Simulation summary

At the r2SCAN+rVV10 level, the (110) surface of Ti4CoSb2 (I4/mcm) shows a γ_surf of 1.19 J m⁻². According to HSEsol, SrCu2GeSe4 (Ama2) has a calculated band gap of 1.80 eV.